Calculations on a neutral Au vacancy in LiAuP2 (Cc) (32-atom cell, from the pure elements) with r²SCAN (remark: doubtful: it includes the strain energy of another functional's geometry) yield a defect formation energy of 1.5 eV.

With TASK, we obtain for a neutral gallium vacancy defect (site 3 of 3) in rhombohedral Al1 Ga3 N4 (R3m) (32-atom host supercell) a net spin moment of the cell of 3.002 μB and a largest spin moment on one atom of 0.620 μB.

With PBEsol, we obtain for Sr substituting for Y in YAl6 (P4/nbm) (1 in 4) a density of states within about 0.4 eV of the Fermi level of 0.304 states/eV per atom.

With LDA, we obtain for monoclinic Co1 Hf3 Pd1 Si4 (Cm) a calculated band gap of 0.0 eV.

With HSE06, we obtain for rhombohedral Al6 C3 N2 (R-3m) a calculated widest gap near the Fermi level of 0.415 eV and a calculated gap between filled and empty levels of 0.415 eV.

Calculations on tetragonal Mo1 Rh3 Zn2(1 1 0) surface (P4/mmm) (6.0 Å thick) with r²SCAN yield a surface energy of 2.3 J/m².

With PBEsol, we obtain for trigonal Ca1 O6 Pd1 Se1(11-20) surface (P312) (7.5 Å thick) an ionization potential of 6.3 eV.

With optB88-vdW, we obtain for a neutral Rh vacancy in Ir3Rh2 (I4/mmm) (25-atom cell, Rh-rich) (remark: doubtful: it includes the strain energy of another functional's geometry) a defect formation energy of 1.8 eV.

With LDA, we obtain for lanthanum-site scandium in hexagonal Bi5 La3 Ti1 (P6<sub>3</sub>/mcm) (1-in-12 replacement) (remark: doubtful) a density of states within about 0.4 eV of the Fermi level of 0.440 states/eV per atom.

Calculations on orthorhombic B3 Ta1 Ti1 (Cmcm) with r2SCAN+SOC yield a density of states within about 0.2 eV of the Fermi level of 0.152 states/eV per atom.

With PBEsol, we obtain for hexagonal Ca1 Ga1 Ni2(11-20) surface (P6<sub>3</sub>/mmc) (10.2 Å thick) a surface energy of 1.5 J/m².

Calculations on silicon-site germanium in hexagonal Co3 Si2 Zr1 (P6/mmm) (1-in-12 replacement) with r²SCAN yield a density of states within about 0.4 eV of the Fermi level of 0.567 states/eV per atom.

With PBEsol, we obtain for a neutral palladium vacancy defect (site 2 of 3) in orthorhombic Nb2 Pd5 Ru1 (Pbam) (32-atom simulation cell, with respect to the elemental phases) a defect formation energy of 2.3 eV.

Calculations on tetragonal Nb1 Sb1 Zr1 (I4/mmm) with PBEsol yield a calculated band gap of 0.0 eV.

Calculations on a neutral aluminum vacancy defect in orthorhombic Al1 O1 Zr3 (Cmcm) (30-atom simulation cell, with respect to the elemental phases) with MACE-MPA-0 (machine-learned potential) yield a defect formation energy of 2.5 eV.

Calculations on neutral interstitial germanium in tetragonal Ge4 Pd1 Rh3 Sr2 (P-4m2) (30-atom simulation cell, with respect to the elemental phases) with HSE06 (remark: doubtful: it includes the strain energy of another functional's geometry) yield a defect formation energy of 1.4 eV.

With PBEsol, we obtain for O substituting for N in ScHfN2 (P63/mmc) (1 in 16) a substitution energy of -1.7 eV.

With PBEsol+DMFT, we obtain for hexagonal In1 Mg2 Ru1(0001) surface (P6<sub>3</sub>/mmc) (4.2 Å thick) a largest lasting moment of a d shell in the paramagnet of 0.252 μB, a largest instantaneous moment of a d shell of 1.394 μB and a mass enhancement of the quasiparticles of 1.187.

With PET-OMAD-S (machine-learned potential), we obtain for hexagonal Mg1 Y1 Zn1(10-10) surface (P-62m) (19.3 Å thick) a surface energy of 1.2 J/m².

With PBEsol, we obtain for a neutral magnesium vacancy defect (site 1 of 7) in orthorhombic Mg14 Ni1 Sn1 (Amm2) (32-atom host supercell) a density of states within about 0.4 eV of the Fermi level of 0.409 states/eV per atom.

Calculations on a neutral Ti-on-Pt antisite in Ti4Pt4GeSi3 (I-42m) (24-atom cell, from the pure elements) with PBEsol (remark: doubtful: it includes the strain energy of another functional's geometry) yield a defect formation energy of 4.9 eV.

Calculations on a neutral tellurium vacancy defect (site 2 of 3) in trigonal Cd2 S1 Te1 (P3m1) (36-atom host supercell) with HSE06 yield a mean outward shift of the defect site's first shell of neighbours of -0.311 Å and a largest shift of a host atom of 0.728 Å.

With HSE06, we obtain for trigonal As1 S2 Y3(11-20) surface (P-3m1) (3.9 Å thick) a work function of 2.7 eV.

With PBEsol, we obtain for aluminum-site silicon (site 3 of 5) in tetragonal Al7 Ba2 Ge1 (P-4m2) (1-in-28 replacement) a density of states within about 0.4 eV of the Fermi level of 0.291 states/eV per atom.